Simulation summary

Ir2PbSn3Ge2 (space group No. 4) by r²SCAN => formation enthalpy -0.09 eV/atom